Crystal, Space group, Case, Method, Remark, Result
Hf2Sb, I4/mmm, "Si substituting for Sb, 1 in 16", HSE06, -, electronic density of states near the Fermi level (within about 0.4 eV) 0.546 states/eV per atom
(101)-oriented La4YSn3 surface, I4/mcm, film thickness 13.9 Å, HISS, doubtful: it includes the strain energy of another functional's geometry, surface energy σ 0.92 J/m2
(100)-oriented Au2CuIn surface, I4/mmm, film thickness 8.3 Å, r2SCAN, -, average distance from each atom to its closest neighbor 2.735 Å; height difference between the highest and lowest nuclei in the film 7.289 Å; minimum nearest-neighbour distance 2.672 Å
(10-10)-oriented EuHgPb surface, P63mc, film thickness 12.9 Å, r2SCAN, -, work function φ 4.21 eV
SrCaMg2Zn2Ge4, C222, -, vdW-DF-C09, doubtful: it includes the strain energy of another functional's geometry, E_form -0.45 eV atom⁻¹
Ga3BNAs3, P1, -, HSE06, -, electronic density of states near the Fermi level (within about 0.4 eV) 0.037 states/eV per atom
W3MoSe8, P-6m2, "Te incorporated on the Se sublattice (Te_Se) (site 4 of 4), substituted fraction x = 1/24", rev-vdW-DF2, -, calculated largest eigenvalue gap in the neighborhood of the Fermi level 0.789 eV; calculated energy gap between occupied and unoccupied states 0.789 eV
CuNi2GeO6, R3, -, PBEsol, doubtful, V/N 9.3 A^3/atom
Sc2SnN, -, "slab model of the (11-20) surface, slab thickness of about 10 Å, indexed in the ordered cell, Sc atoms nearest the surface replaced with Y", WC, -, electronic density of states near the Fermi level (within about 0.2 eV) 0.465 states/eV per atom
Au4Cu4In, I4/m, "(100) surface, 8.0 Å film", HISS, -, calculated energy gap 0.00 eV
(100)-oriented SrRhGe3 surface, I4mm, film thickness 6.6 Å, PBEsol, -, electronic density of states near the Fermi level (within about 0.2 eV) 0.500 states/eV per atom
InMnGaF6, P312, "neutral interstitial F (F_i), 27-site supercell", PBEsol, -, cell spin magnetic moment 14 Bohr magnetons; maximum local spin moment 4.081 Bohr magnetons
PdAgF4, -, "slab model of the (100) surface, thickness ≈ 11 Å, indexed as {110} in the underlying tetragonal cell, Br substituted for the outermost F", PBEsol, -, work function φ 5.43 eV
La6Sn2Te3S, P-1, "K incorporated on the La sublattice (K_La) (next to 2 S, 1 Sn and 3 Te), substituted fraction x = 1/18", r2SCAN, -, electronic density of states near the Fermi level (within about 0.4 eV) 0.349 states/eV per atom
BaAg2BiAs, P4/nmm, "(100) surface, 4.7 Å film", PBEsol, -, average distance from each atom to its closest neighbor 2.750 Å; height difference between the highest and lowest nuclei in the film 2.269 Å; minimum nearest-neighbour distance 2.534 Å
ScAlGa2Nb4O16, P1, -, PBEsol, doubtful, hole effective mass mh* harmonically averaged over directions 1.925 m0